Computed values

1. α-cristobalite SiO$_{2}$(101) surface with 4.9 single silanol groups per nm², band of the bend of SiH bonded to two N and O (the lower in wavenumber of 2 such; one mode per cell) at the reacting site after the step O-SiMe3* + SiH(NMe2)3 → O-SiH(NMe2)2* + SiMe3(NMe2) (earlier: SiMe3(NMe2) binds at O-H and loses NMe2 as HNMe2), 1.6 nm² surface cell: r2SCAN+rVV10 (remark: the product may have lower forms) band composition (share of the assigned motion) 68 %